Zn3STe2 (P63mc) was studied in LDA (remark: doubtful: the gap is so narrow that the bands may be inverted), where its hole mass (harmonic mean over directions) equals 0.212 m_e.

Within LDA, Cl1 Cs1 K2 O1 (P4/mbm) is found to have a hole mass (harmonic mean over directions) of 0.753 m_e.